Simulation summary

We ran HSE06 on the La-Cl pair (La$_\text{Zr}$–Cl$_\text{O}$) in monoclinic zirconium(IV) oxide (charge -1, spin 1/2, on the O site with 3 Zr at a mean 2.09 Å, about C1 symmetry, nucleus: Zr with 7 O at 2.05 to 2.28 Å, 5.57 Å from the atom with the most spin) (remark: hardly checked against measurements for such a metal; the orbital term is left out, and may be large; the isotropic part lacks core polarization) and found that its Zr-91 spin-dipolar hyperfine constant A$_{dip}$ (A∥ = A$_{iso}$ + 2A_dip) is 0.29 MHz.